DFT results

| Formula | Space group | Functional | Result |
|---|---|---|---|
| Ba₁₀N₅Cl₄F | R3̄m, No. 166 | r²SCAN+rVV10 | mean Bader charge (Ba) 1.36 e; mean Bader charge (N) -1.86 e; mean Bader charge (Cl) -0.85 e; mean Bader charge (F) -0.90 e |
| CuAl intermetallic | Cm, No. 8 | r2SCAN meta-GGA | mean Bader charge (Cu) -1.17 e; mean Bader charge (Al) 1.17 e |
| CsHI | Immm, No. 71 | r²SCAN+rVV10 | mean Bader charge (Cs) 0.83 e; mean Bader charge (H) -0.02 e; mean Bader charge (I) -0.81 e |
| hafnium zirconium aluminum antimonide Hf₃Zr₃AlSb₂ | P6̄2m, No. 189 | r2SCAN meta-GGA | mean Bader charge (Hf) 0.85 e; mean Bader charge (Zr) 0.91 e; mean Bader charge (Al) -1.53 e; mean Bader charge (Sb) -1.87 e |
| strontium beryllium manganese fluoride SrBe₂MnF₈ | C2/m, No. 12 | r²SCAN+U | mean Bader charge (Sr) 1.77 e; mean Bader charge (Be) 1.78 e; mean Bader charge (Mn) 1.68 e; mean Bader charge (F) -0.88 e |
| Ba₈PtAg₂In intermetallic | P2/m, No. 10 | r2SCAN meta-GGA | mean Bader charge (Ba) 0.93 e; mean Bader charge (Pt) -1.99 e; mean Bader charge (Ag) -1.64 e; mean Bader charge (In) -2.13 e |
| rubidium hafnium molybdenum nitride Rb₂HfMoN₄ | I4̄, No. 82 | r2SCAN meta-GGA | mean Bader charge (Rb) 0.82 e; mean Bader charge (Hf) 2.31 e; mean Bader charge (Mo) 2.26 e; mean Bader charge (N) -1.55 e |
| ordered Pt₂Ga₀.₅Al₀.₅ | Cmcm, No. 63 | r2SCAN meta-GGA | mean Bader charge (Pt) -0.78 e; mean Bader charge (Ga) 0.94 e; mean Bader charge (Al) 2.18 e |
| chromium fluoride Cr₂F₇ | Imma, No. 74 | r²SCAN+U | mean Bader charge (Cr) 2.22 e; mean Bader charge (F) -0.63 e |
| potassium calcium protactinium selenide K₂CaPaSe₄ | P2/m, No. 10 | r²SCAN+rVV10 | mean Bader charge (K) 0.80 e; mean Bader charge (Ca) 1.50 e; mean Bader charge (Pa) 2.12 e; mean Bader charge (Se) -1.30 e |
| TaFe₉Al₂ intermetallic | P4/mmm, No. 123 | r2SCAN meta-GGA | mean Bader charge (Ta) 0.87 e; mean Bader charge (Fe) -0.43 e; mean Bader charge (Al) 1.49 e |
| hafnium cobalt arsenide Hf₇Co₂As₂ | Imm2, No. 44 | r2SCAN meta-GGA | mean Bader charge (Hf) 1.18 e; mean Bader charge (Co) -2.32 e; mean Bader charge (As) -1.80 e |
| NaAgSiF6 | P312 | r2SCAN meta-GGA | mean Bader charge (Na) 0.94 e; mean Bader charge (Ag) 0.80 e; mean Bader charge (Si) 3.41 e; mean Bader charge (F) -0.86 e |
| ordered YTe₀.₂₅S₀.₇₅ | P6₃/mmc, No. 194 | r2SCAN meta-GGA | mean Bader charge (Y) 1.69 e; mean Bader charge (Te) -1.46 e; mean Bader charge (S) -1.76 e |
| ordered Cs₀.₅Rb₁.₅AuP | Pm, No. 6 | r²SCAN+rVV10 | mean Bader charge (Cs) 0.70 e; mean Bader charge (Rb) 0.75 e; mean Bader charge (Au) -0.51 e; mean Bader charge (P) -0.96 e |
| Zn4O3S | I-42m | r2SCAN meta-GGA | mean Bader charge (Zn) 1.20 e; mean Bader charge (O) -1.27 e; mean Bader charge (S) -0.98 e |
| lead vanadium oxide PbV₂O₆ | C2/m, No. 12 | r²SCAN+rVV10 | mean Bader charge (Pb) 1.55 e; mean Bader charge (V) 2.29 e; mean Bader charge (O) -1.02 e |
| MgAgZn | Immm | r2SCAN meta-GGA | mean Bader charge (Mg) 1.56 e; mean Bader charge (Ag) -1.09 e; mean Bader charge (Zn) -0.47 e |
| Ni₅SiP | P4/mmm, No. 123 | r2SCAN meta-GGA | mean Bader charge (Ni) -0.01 e; mean Bader charge (Si) 0.38 e; mean Bader charge (P) -0.35 e |
| silver magnesium chromium oxide Ag₂MgCr₂O₈ | Amm2, No. 38 | r2SCAN meta-GGA | mean Bader charge (Ag) 0.86 e; mean Bader charge (Mg) 1.76 e; mean Bader charge (Cr) 2.16 e; mean Bader charge (O) -0.97 e |
| Sn₂P₃O₁₀ | P2₁/m, No. 11 | r2SCAN meta-GGA | mean Bader charge (Sn) 1.82 e; mean Bader charge (P) 3.89 e; mean Bader charge (O) -1.53 e |
| MnRhGa2 | P4/mmm | r2SCAN meta-GGA | mean Bader charge (Mn) 0.57 e; mean Bader charge (Rh) -0.88 e; mean Bader charge (Ga) 0.16 e |
| MgZrPd intermetallic | P6̄2m, No. 189 | r2SCAN meta-GGA | mean Bader charge (Mg) 1.48 e; mean Bader charge (Zr) 1.34 e; mean Bader charge (Pd) -2.82 e |
| PdGa₄Al intermetallic | I4/mcm, No. 140 | r2SCAN meta-GGA | mean Bader charge (Pd) -1.60 e; mean Bader charge (Ga) 0.03 e; mean Bader charge (Al) 1.47 e |
| HfIrPdGa intermetallic | I4̄m2, No. 119 | r2SCAN meta-GGA | mean Bader charge (Hf) 1.77 e; mean Bader charge (Ir) -1.39 e; mean Bader charge (Pd) -0.66 e; mean Bader charge (Ga) 0.28 e |
| AgGaTe2 | P21/c | r²SCAN+rVV10 | mean Bader charge (Ag) 0.17 e; mean Bader charge (Ga) 0.70 e; mean Bader charge (Te) -0.43 e |
| RhTe₂S₆ | C2/m, No. 12 | r²SCAN+rVV10 | mean Bader charge (Rh) 0.63 e; mean Bader charge (Te) 1.23 e; mean Bader charge (S) -0.52 e |
| Mg₇Au intermetallic | Fm3̄m, No. 225 | r2SCAN meta-GGA | mean Bader charge (Mg) 0.42 e; mean Bader charge (Au) -2.95 e |
| LiYCuIn intermetallic | F4̄3m, No. 216 | r2SCAN meta-GGA | mean Bader charge (Li) 0.83 e; mean Bader charge (Y) 1.46 e; mean Bader charge (Cu) -1.14 e; mean Bader charge (In) -1.15 e |
| BaPdBi₃ intermetallic | Pmn2₁, No. 31 | r²SCAN+rVV10 | mean Bader charge (Ba) 1.25 e; mean Bader charge (Pd) -0.62 e; mean Bader charge (Bi) -0.21 e |
| CaRu2Ga3 | Cmcm | r2SCAN meta-GGA | mean Bader charge (Ca) 1.41 e; mean Bader charge (Ru) -0.81 e; mean Bader charge (Ga) 0.07 e |
| LaPd4Au | F-43m | r2SCAN meta-GGA | mean Bader charge (La) 1.65 e; mean Bader charge (Pd) -0.30 e; mean Bader charge (Au) -0.46 e |